| formula | space group | method | calculated electronic band gap [eV] | observed |
|---|---|---|---|---|
| LaTaON2 | C2 | HSE06 | 1.92 | LaTaON2 (phase not stated): optical gap = 2.0 eV (powder, diffuse reflectance onset) |
| KInCl2 | Cmcm | DD-r2SCANH with spin-orbit coupling | 2.64 | - |
| LaTeCl | P4/nmm | HSE06 | 1.20 | - |
| SrAgP | P6_3/mmc | r2SCAN+rVV10 | 0.60 | - |
| Sr2CaCd2 | I4/mmm | PBEsol | 0.00 | - |
| HgAl2Te4 | I-42m | DD-r2SCANH with spin-orbit coupling | 1.75 | - |
| NbS2BrCl | P-1 | r2SCAN+rVV10 | 1.69 | - |
| Cs3AgGe4 | P-4m2 | HSE06 | 0.92 | - |